{"compound": "SiHCl3 on Si-terminated tetragonal WSi2(112) with 12.9 preadsorbed O atoms per nm²", "system": "supercell area of 1.24 nm²", "method": "optB88-vdW//rev-vdW-DF2", "remark": "the same calculation in rev-vdW-DF2 missed its lab check on clean surfaces; the surface itself rearranges; may include a further rebuilding of the surface", "adsorbate binding energy (negative = attractive) [eV]": -0.66, "change in adsorbate binding energy from the clean surface (positive = weakened, negative = strengthened) [eV]": -0.16}
{"compound": "germanium-I", "system": "O at an interstitial site complexed with S on a lattice site (O_i–S_Ge), at the measured lattice, charge +1, spin 1/2, about C1 symmetry, nucleus: Ge with 4 Ge at 2.44 to 2.45 Å, 6.08 Å from the atom with the most spin", "method": "r²SCAN on HSE06 geometries", "remark": "the isotropic part lacks core polarization", "isotropic component of the germanium-73 hyperfine tensor [MHz]": -18.5, "uniaxial part (A∥ − A_iso)/2 of the Ge-73 hyperfine tensor [MHz]": -1.08}
{"compound": "monoclinic HfO2", "space_group": "P21/c", "system": "Ca on Hf's site next to a vacancy of O, on the O site with 3 Hf neighbours at a mean 2.08 Å, net spin 0 μB at charge +2 and 1 μB at charge +1, in a metastable form at charge +1", "method": "HSE06", "remark": "one charge is never the lowest (negative U); the host also self-traps holes; such barriers missed their lab check, and real ones can be far lower", "classical hole-capture energy barrier from the crossing of the configuration-coordinate curves, initial charge +1 [eV]": 1.74, "Marcus barrier for valence-band hole capture by the +1 charge state [eV]": 1.62}
{"compound": "zinc-blende indium monophosphide", "system": "P-site O complexed with P-site N (O_P–N_P), charge 0, spin 1/2, about Cs symmetry, nucleus: P with 4 In at 2.56 Å, 6.55 Å from the atom with the most spin, mean of 2 alike", "method": "HSE06", "remark": "the isotropic part lacks core polarization", "³¹P isotropic hyperfine interaction a_iso [MHz]": 35.5, "³¹P dipolar HFC A_dip (A∥ = A_iso + 2A_dip) [MHz]": 3.74}
{"compound": "P-4m2 phase of GaAlAs2 with silicon substituted for 3.12% of its arsenic atoms (6.8×10²⁰ dopants per cm³)", "system": "ordered alloy, periodically repeated neutral dopants, lattice constants fixed at the undoped r2SCAN values, no SOC", "method": "TASK on r²SCAN geometries", "remark": "the same calculation in HSE06 missed its lab check", "optical mass for E ∥ c in the rigid-band model of the undoped crystal at matched hole density [m0]": 0.475, "optical effective mass in the plane normal to c of the pure host with the Fermi level rigidly shifted to give the same hole density [m0]": 0.480}
{"compound": "nickel monosilicide", "space_group": "Pnma", "system": "randomly distributed substitutional Ti on Ni sites, concentration 6% on the nickel sublattice, 3.1 per 100 sites overall", "method": "PBEsol", "typical d_NN(Ti–Ti) [Å]": 4.19, "typical d_NN(Ti→Ni) [Å]": 2.61, "typical d_NN(Ti→Si) [Å]": 2.43, "typical d_NN(Ni–Ni) [Å]": 2.64, "typical d_NN(Ni→Si) [Å]": 2.27, "typical d_NN(Si–Si) [Å]": 2.62}
{"compound": "hexagonal La2O3", "space_group": "P-3m1", "system": "N on O's site, net spin 1 μB at charge +6 and 0 μB at charge +5, in a metastable form at charge +5", "method": "DD-r²SCAN", "remark": "it has rearranged away from the named sites; one charge is never the lowest (negative U); an unsure charge correction; the host itself traps this carrier about as well", "E(5+/6+) - E_VBM [eV]": 0.82, "E_CBM - E(5+/6+) [eV]": 5.21}
{"compound": "isolated Zr adatom on clean wurtzite ZnO(10-10)", "method": "r²SCAN+rVV10", "remark": "a lower site may have been missed; the adatom is metastable, as it's lower once it enters or rearranges the surface; may depend on the cell and k-mesh", "distance to the closest O atom at the energetically most favorable site [Å]": 1.87, "vertical adatom height in the most favourable adsorption site, referenced to the clean surface's outermost atom [Å]": 1.34, "Bader charge at the lowest-energy site [e]": 1.54, "adatom local spin magnetic moment, magnitude, by Hirshfeld analysis at the energetically most favorable site [μB]": 0.85}
{"compound": "Ir-Al compound IrAl", "space_group": "Pm-3m", "system": "vacancy-mediated Os diffusion, substitutional on the Ir site, paired with V_Ir", "method": "r2SCAN", "remark": "this method missed its lab check; the ideal crystal is unstable in this method; an upper bound", "diffusion activation energy at constant vacancy concentration [eV]": 6.23}
{"compound": "interstitial O near SiO2-covered polar faces of Al0.25Ga0.75N", "system": "5.1 Å into the Al0.25Ga0.75N from interface 2, the N face, (000-1), of Al0.25Ga0.75N against SiO2, bonded to 2 Al + 2 Ga at charge +2, bonded to 3 Al at charge -2", "method": "HSE06", "remark": "one site in one model; includes a wider rearrangement of the stack; the defect moves or rebonds away from this site; this method missed its lab check", "U_eff (q = +1) [eV]": 0.46, "U_eff (q = 0) [eV]": 1.66}
{"compound": "α-cristobalite SiO2(101) surface with 4.9 single silanol groups/nm²", "system": "reaction O-Sn(iPr)(NMe2)2* + H2O → O-Sn(iPr)(NMe2)(OH)* + HNMe2 (co-reactant's ligand exchange; following O-H* + Sn(iPr)(NMe2)3 → O-Sn(iPr)(NMe2)2* + HNMe2; the grafted Sn is bonded to one O of the surface), cell area 1.63 nm²", "method": "transition-state theory on HSE06-D3(BJ)//r²SCAN+rVV10 with a CCSD(T) cluster correction", "remark": "r2SCAN+rVV10 missed its lab check on barriers; the products lie above the transition state", "base-10 logarithm of the forward reaction rate (s⁻¹ per vacant site) for the gaseous reactant at 1 Torr and 300 °C": 4.6, "base-10 logarithm of the forward reaction rate (s⁻¹ per vacant site) for the gaseous reactant at 1 Torr and 400 °C": 4.2, "base-10 logarithm of the forward reaction rate constant (s⁻¹) from the adsorbed complex at 100 °C": 9.4, "base-10 logarithm of the forward reaction rate constant (s⁻¹) from the adsorbed complex at 200 °C": 10.0, "base-10 logarithm of the forward reaction rate constant (s⁻¹) from the adsorbed complex at 300 °C": 10.4, "base-10 logarithm of the forward reaction rate constant (s⁻¹) from the adsorbed complex at 400 °C": 10.7}
{"compound": "zinc-blende gallium monophosphide", "system": "P vacancy defect complexed with Ga-site Zn (Vac_P–Zn_Ga), charge +1, spin 1/2, about C3v symmetry, nucleus: P with 4 Ga at 2.32 to 2.39 Å, 2.32 Å from the atom with the most spin, mean of 6 alike", "method": "DD-PBE0 on HSE06 geometries", "remark": "this charge is never the stable one; the isotropic part lacks core polarization", "³¹P isotropic hyperfine interaction a_iso [MHz]": 4.18, "³¹P dipolar HFC A_dip (A∥ = A_iso + 2A_dip) [MHz]": 3.70}
{"compound": "the reaction AlH(CH3)Cl* → AlHCl* + CH3* on Al/Ru-terminated RuAl(110)", "method": "optB88-vdW//rev-vdW-DF2", "remark": "this method puts whole depositions too far uphill", "ΔE of reaction with adsorbates at infinite separation [eV]": -0.03}
{"compound": "Al(N(CH3)2)2(CH3) adsorbed on Al-terminated Al3Ti(110) precovered with 8.6 C per nm²", "system": "supercell area of 1.4 nm²", "method": "rev-vdW-DF2", "remark": "the surface itself rearranges; the layer rearranges into a lower form than its reference; the layer has a lower arrangement that the search missed; may include a further rebuilding of the surface", "minimum Al-Al bond length between adsorbate and surface [Å]": 2.80, "nearest surface Al distance from adsorbate N [Å]": 1.96, "Al-C bond length of the adsorbed species [Å]": 1.97, "longest Al-N bond length in the adsorbate [Å]": 2.05, "longest C-N bond length in the adsorbate [Å]": 1.49}
{"compound": "ZrSSe on HfSe2 with the Se plane at the interface (Se-Zr-S upward), sliding from AbC AbC to AbC BcA stacking", "system": "stacking notation starts at the bottom, capitals mark anions, common in-plane lattice imposed on the layers", "method": "r²SCAN+rVV10", "remark": "not checked against measurements", "in-plane lattice constant [Å]": 3.741, "ε_biax(HfSe2 layer) [%]": -0.20, "ε_biax of the ZrSSe (Se-Zr-S from the bottom) layer [%]": 0.21, "magnitude of the electrostatic potential difference between the vacua on either side of a lone ZrSSe layer on this lattice [V]": 0.076, "change in the electrostatic potential offset (upper vacuum plateau minus lower) [mV]": 19.8, "reversible 2D polarisation P_⊥ (half the absolute change in perpendicular dipole moment per unit area) [pC/m]": 0.088}
{"compound": "hafnium(IV) carbide", "space_group": "Fm-3m", "system": "vacancy-mediated Zr diffusion, substitutional on the Hf site, paired with V_Hf", "method": "optB86b-vdW on r²SCAN geometries", "remark": "not checked against measurements", "solute–vacancy binding enthalpy at 0 K (positive when the pair is bound) [eV]": 0.06}
{"compound": "In-Ga-Zn oxide (amorphous, 1:1:2 metal atomic ratio)", "system": "O atom (bonded to 1 In, 1 Ga and 1 Zn; 2.83 Å from the defect) at interstitial H (charge -1; as a hydroxyl; nearest metals Ga at 2.3 Å, Zn at 2.4 Å, In at 3.0 Å, Ga at 3.1 Å and In at 3.1 Å)", "method": "r2SCAN", "remark": "not checked against measurements; a learned potential made the glass; it may ionize in a larger cell; metals trap two of the electrons, and in HSE06 such forms are almost never as stable as charge +1; without the cell's charged background, about 0.2 eV higher per unit of positive charge; with the core hole its sign may differ", "O 1s XPS binding energy shift (initial-state approximation) referenced to the mean of all O sites in the defect-free film [eV]": -0.39, "change in the atom's initial-state O 1s binding energy on introducing the defect [eV]": -0.22}
{"compound": "OH adsorbed on Cl-precovered Mo(321) with 7.2 Cl atoms per nm²", "system": "supercell area of 1.11 nm²", "method": "RPBE//rev-vdW-DF2", "remark": "the same calculation in rev-vdW-DF2 missed its lab check on clean surfaces", "E_f (vs. H2O(g), H2(g)) [eV]": -0.84, "change in adsorbate binding energy from the clean surface (positive = weakened, negative = strengthened) [eV]": 0.61}
{"compound": "Si(110) with adsorbed H covering the rest of the surface", "system": "band of the rock of PH2 bonded to Ge (one mode per cell) at the reacting site after the step PH3(g) → PH2* + H* (at two bonded surface atoms (bare Ge and bare Ge)), 1.3 nm² surface cell", "method": "r²SCAN+rVV10", "remark": "not checked against measurements; the product may have lower forms", "per-cell infrared absorption intensity for light polarized normal to the surface [km/mol]": 0.0}
{"compound": "reaction AlCl3* → AlCl2* + Cl* on Al-terminated θ-CuAl2(001) precovered with 3.8 (Cp) per nm²", "system": "supercell area of 1.83 nm²", "method": "harmonic transition-state theory on rev-vdW-DF2", "remark": "this method missed its lab check on clean surfaces' barriers; the surface itself rearranges; the layer rearranges into a higher form than its reference, and a lower one may exist; the search may have missed a lower arrangement of the layer; any barrier to entering the layer is left out; only an estimate, as no saddle converged; may be too fast, as any rise to the separated fragments isn't counted", "decadic logarithm of the reactive sticking coefficient at 300 °C in the absence of blocking by the layer": -6.5}
{"compound": "gas-phase dissociation LaH(OEt)2 → La(OEt)2 + H", "method": "B2GP-PLYP-D3(BJ)//ωB97X-D3(BJ)", "remark": "not checked against measurements", "energy required to break the bond at T = 0 K [eV]": 2.65}
{"compound": "amorphous oxide of In and Zn in the atomic ratio 2:1", "system": "In atom (with a share of the trapped electrons; neighbours O at 2.09, 2.23, 2.28 and 2.32 Å; nearest metal Zn at 3.12 Å; 2.8 Å from the defect) at interstitial H (charge -1; as a hydroxyl; nearest metals In at 2.4 Å, In at 2.6 Å, Zn at 2.7 Å, Zn at 2.7 Å and In at 2.8 Å)", "method": "r²SCAN ΔSCF", "remark": "not checked against measurements; a learned potential made the glass; it may ionize in a larger cell; metals trap two of the electrons, and in HSE06 such forms are almost never as stable as charge +1; without the cell's charged background, about 0.2 eV higher per unit of positive charge", "In 3d core-level shift (CLS) from the mean In binding energy in the pristine film [eV]": -1.05}
{"compound": "(0001)-oriented LaF3 surface", "system": "ligand transfer F* + HI → I* + HF, which hands I to a top La atom (originally bonded to 9 F), 1.33 nm² supercell", "method": "transition-state theory on RPBE//r²SCAN+rVV10", "remark": "r2SCAN+rVV10 missed its lab check on barriers; a higher saddle may lie on the way; a lower path may exist; other bonds change too; the saddle may be that of another motion", "log10 of the rate per vacant site in s⁻¹ for barrier crossing from the gas phase, 1 Torr and 150 °C": -2.5, "log10 of the rate per vacant site in s⁻¹ for barrier crossing from the gas phase, 1 Torr and 250 °C": -1.6, "log10 of the rate per vacant site in s⁻¹ for barrier crossing from the gas phase, 1 Torr and 350 °C": -1.1}
{"compound": "gas-phase reaction Rh(iPr-amd)(CO)2 → Rh(iPr-amd)(CO) + CO", "system": "iPr-amd: N,N'-diisopropylacetamidinato", "method": "a collision-limit estimate on PBE0-D3(BJ)", "remark": "not checked against measurements", "log10 of the upper-bound first-order rate constant (s⁻¹) in the high-pressure limit at 300 °C": -2.3, "log10 of the upper-bound first-order rate constant (s⁻¹) in the high-pressure limit at 400 °C": 0.8}
{"compound": "SiFCH3 adsorbed on Si-terminated ZrSi2(021) (axes c < a < b)", "method": "rev-vdW-DF2", "remark": "this method missed its lab check", "formation energy referenced to gas-phase CH4, SiH4, HF and H2 [eV]": -1.77}
{"compound": "the gas-phase ligand exchange ScHBr2 + AlH3 → ScH2Br + AlH2Br", "method": "PBE0-D3(BJ)//ωB97X-D3(BJ)", "remark": "not checked against measurements", "ΔH_r(T = 298 K) [kJ/mol]": 67.5}
{"compound": "amorphous SiOCN containing 11 atomic percent hydrogen (modeled as Si40O40N18C10H14)", "system": "reaction Si-C + CH3OH → Si-OCH3 + H-C of one molecule with one Si-C bond, local environment of one typical 1.88 Å bond: 2 O, 1 N and 1 C around the attacked Si, 2 H and 2 Si around the departing C, with angles of 106°, 106° and 129° to the bond at the latter", "method": "PBE0-D3(BJ) on r²SCAN+rVV10 geometries", "remark": "barely checked against measurements; the glass is a bond-switching model; probably about 0.2 eV too low, to judge by coupled cluster on molecules", "E_TS (vs. free gas + empty glass) [eV]": 1.96, "E_a (from the molecule's lowest state next to the bond) [eV]": 1.90}
{"compound": "amorphous In-Ga-Zn oxide (In:Ga:Zn = 1:4:1)", "system": "Ga atom (bonded to 4 O and 1 H; to 4 O without the defect; 2.16 Å from the defect) at interstitial H (charge -1; as H on metal; nearest metals Ga at 1.8 Å, In at 1.9 Å, Ga at 2.2 Å, Ga at 3.2 Å and Ga at 3.3 Å)", "method": "r2SCAN", "remark": "such values missed their lab check; a learned potential made the glass; usually not the lowest form at this charge; includes a lasting rearrangement of the glass", "nuclear quadrupole coupling constant C_Q of ⁷¹Ga [MHz]": -11.0, "η (EFG)": 0.70}
{"compound": "gallium(III) antimonide-I", "system": "Ga-site Hf (Hf_Ga), q = +1, without phonon-carrier scattering", "method": "r²SCAN + T-matrix and Boltzmann transport", "remark": "this method missed its lab check on dopants that give free carriers; the defect's scattering is probably a little low", "defect density required to reduce the lattice thermal conductivity by 10% at room temperature [cm⁻³]": 2.7e+18, "defect density required to reduce the lattice thermal conductivity by 50% at room temperature [cm⁻³]": 5.4e+19}
{"compound": "wurtzite aluminium nitride", "system": "N-site Se (Se_N), charge 0, spin 1/2, about Cs symmetry, nucleus: Al with 3 N at 1.88 to 1.89 Å, 1 Se at 2.36 Å and 2 Al at 2.62 to 2.64 Å, with the most spin", "method": "HSE06", "remark": "the isotropic part lacks core polarization", "aluminum-27 A-tensor principal value closest to zero [MHz]": 231, "principal ²⁷Al hyperfine coupling of second-largest magnitude [MHz]": 231, "aluminum-27 A-tensor principal value with the largest magnitude [MHz]": 322}
{"compound": "N-decorated O vacancy near the interface of amorphous La2O3 on amorphous SiO2", "system": "1.8 Å deep in a-La2O3, measured from interface 1", "method": "HSE06", "remark": "one site in one model", "spin-only total magnetic moment of the supercell, charge state -1 [μB]": 0.00, "length of the shortest bond formed by the N atom, with La, charge state -1 [Å]": 2.273, "net atomic charge on the N atom from IAO population analysis, charge state -1 [e]": -0.79}
{"compound": "bond scission of adsorbed NH2N that gives NHN* and H* on platinum (111)", "method": "r²SCAN+rVV10//rev-vdW-DF2", "remark": "not checked against measurements", "ΔE of reaction with adsorbates at infinite separation [eV]": 0.00}